Calculations on intermetallic Zr2Fe2In [No. 127] with PBEsol yield an electronic density of states near the Fermi level (within about 0.2 eV) of 0.946 states/eV per atom, a spin polarization around the Fermi energy of -16.88 %, a max. atomic spin moment ms of 1.562 Bohr magnetons, a magnetocrystalline anisotropy energy (positive for an easy axis) of 0.069 meV per atom, a MCA energy density (+ easy axis, − easy plane) of 0.646 MJ/m³ and an orbital moment of the most magnetic element of 0.056 Bohr magnetons.

With r2SCAN+rVV10, we obtain for intermetallic Hf3Fe4Ga [No. 166] an electronic density of states near the Fermi level (within about 0.2 eV) of 0.739 states/eV per atom.

With LDA, we obtain for the platinum selenide PtSe2 [No. 194] an electronic density of states near the Fermi level (within about 0.2 eV) of 0.564 states/eV per atom.

With r²SCAN, we obtain for intermetallic Ag8In3Sn [No. 160] (uniaxial strain ∥ [0001]: +3%) (remark: doubtful) an electronic density of states near the Fermi level (within about 0.4 eV) of 0.337 states/eV per atom.